Calculated properties

formula; system; functional; remark; surface work function prior to functionalisation [eV]
clean aluminum (111) surface; ordered monolayer of the phosphonic acid C10H6F17O3P (R-PO(OH)2 → RPO3H* + ½ H2, R = 1H,1H,2H,2H-perfluorodecyl), surface density 2.9 molecules per nm², 1 in each cell; BEEF-vdW on rev-vdW-DF2 geometries; not checked against measurements; 4.26